DFT results

LiCoBa<sub>2</sub>N [No. 123] was studied in r2SCAN meta-GGA, where its density of states within about 0.2 eV of the Fermi level equals 0.524 states/eV per atom, its shear modulus (Hill average) equals 26.15 GPa, its Young's modulus (Hill average) equals 66.32 GPa, its elastic constant C11 equals 84.65 GPa, its elastic constant C12 equals 12.53 GPa and its elastic constant C13 equals 14.51 GPa.

fcc Cu was studied in DFT-LDA, where its density of states within about 0.2 eV of the Fermi level equals 0.287 states/eV per atom and its mean Fermi velocity equals 11.18 10⁵ m/s.

Within AM05, NiLiNaRbO<sub>2</sub> [No. 119] is found to have a density of states within about 0.2 eV of the Fermi level of 0.759 states/eV per atom, a spin polarisation near the Fermi level of -100 % and a largest spin moment on one atom of 0.747 μB.

MgSc2Fe [P4/mmm] was studied in DFT-LDA, where its density of states within about 0.2 eV of the Fermi level equals 0.504 states/eV per atom.

Pd<sub>8</sub>Rh [No. 139] was studied in DFT (PBEsol), where its density of states within about 0.2 eV of the Fermi level equals 2.156 states/eV per atom.

Ga<sub>3</sub>CoHf<sub>4</sub> [No. 25] was studied in DFT-LDA, where its density of states within about 0.2 eV of the Fermi level equals 0.632 states/eV per atom.

LaCuAl4Ge2 [R-3m] was studied in DFT (PBEsol), where its density of states within about 0.2 eV of the Fermi level equals 0.199 states/eV per atom.

Sn<sub>3</sub>Cu<sub>7</sub> [No. 12] was studied in r2SCAN meta-GGA, where its density of states within about 0.2 eV of the Fermi level equals 0.294 states/eV per atom.

MAX-phase GaNb<sub>2</sub>C (+1% uniaxial strain along [0001]) was studied in HSE06 hybrid DFT, where its density of states within about 0.2 eV of the Fermi level equals 0.331 states/eV per atom, its energy relative to the unstrained cell equals 0.927 meV/atom and its uniaxial stress, positive in tension equals 2.334 GPa.

Within HSEsol, PdTi<sub>6</sub>Se<sub>2</sub> [No. 189] is found to have a density of states within about 0.2 eV of the Fermi level of 0.324 states/eV per atom.

Within HSE06 hybrid DFT, Sn<sub>4</sub>Pd<sub>2</sub>Ni [No. 8] (-1.5% biaxial strain in the (010) plane) is found to have a density of states within about 0.2 eV of the Fermi level of 0.304 states/eV per atom.

Within r2SCAN meta-GGA, Co<sub>3</sub>SrO<sub>4</sub> [No. 123] is found to have a density of states within about 0.2 eV of the Fermi level of 0.283 states/eV per atom and a largest spin moment on one atom of 2.665 μB.

Sr2ZrPt3Sb4 [P-4m2] was studied in DFT (PBEsol), where its density of states within about 0.2 eV of the Fermi level equals 0.447 states/eV per atom.

Within DFT-LDA, Ag<sub>5</sub>Au [No. 12] (at 16 GPa) is found to have a density of states within about 0.2 eV of the Fermi level of 0.239 states/eV per atom.

Within WC, CuCrZr [No. 129] (remark: not the ground state; doubtful) is found to have a density of states within about 0.2 eV of the Fermi level of 1.185 states/eV per atom.

Within r2SCAN meta-GGA, CuTi<sub>3</sub> [No. 221] (on the lattice of Zr3Cu) is found to have a density of states within about 0.2 eV of the Fermi level of 1.138 states/eV per atom, a mean Fermi velocity of 2.381 10⁵ m/s, a spin polarisation near the Fermi level of 3.21 % and a largest spin moment on one atom of 1.238 μB.